Calculated properties

Task: estimate the harmonic transition-state theory on rev-vdW-DF2 result for the dissociation of adsorbed PF2 into adsorbed PF and F on Mo(110) (remark: this method missed its lab check on barriers).
Answer: log10(kf/s⁻¹) at 200 °C 12.3, log10(kf/s⁻¹) at 300 °C 12.4, log10(kf/s⁻¹) at 400 °C 12.4 and log10(k_rev/s⁻¹) at 300 °C, per site at unit coverages 1.1

Task: estimate the harmonic transition-state theory on RPBE//rev-vdW-DF2 result for the reaction cyclo[CH(CH(CH3)2)CH2CH2CH(CH3)CH2CH2]* → cyclo[C(CH(CH3)2)CH2CH2CH(CH3)CH2CH2]* + H* on Ru(10-15) (remark: the reactant is unbound in this method, so this means little).
Answer: log10(kf/s⁻¹) at 200 °C 4.0, log10(kf/s⁻¹) at 300 °C 5.5 and log10(kf/s⁻¹) at 400 °C 6.6

Task: estimate the harmonic transition-state theory on optB88-vdW//rev-vdW-DF2 result for the dissociation of adsorbed IrO(CH2CHCHCH2) into adsorbed Ir(CH2CHCHCH2) and O on Ir(211) (remark: the same calculation in rev-vdW-DF2 missed its lab check on barriers; the barrier may be far too high, as the path may not begin at the reactant's lowest pose).
Answer: log10(kf/s⁻¹) at 200 °C 6.3, log10(kf/s⁻¹) at 300 °C 7.5, log10(kf/s⁻¹) at 400 °C 8.3 and log10(k_rev/s⁻¹) at 300 °C, per site at unit coverages 1.4

Q: What does harmonic transition-state theory on rev-vdW-DF2 give for the surface reaction BCl_ads + H_ads → HCl_ads + B_ads on W(110) (remark: this method missed its lab check on barriers; the path may rise further; only an estimate, as no saddle converged)?
A: The log10 of the forward rate constant in s⁻¹ at 200 °C, per site at unit coverages is -5.7, the log10 of the forward rate constant in s⁻¹ at 300 °C, per site at unit coverages is -2.1 and the log10 of the forward rate constant in s⁻¹ at 400 °C, per site at unit coverages is 0.4.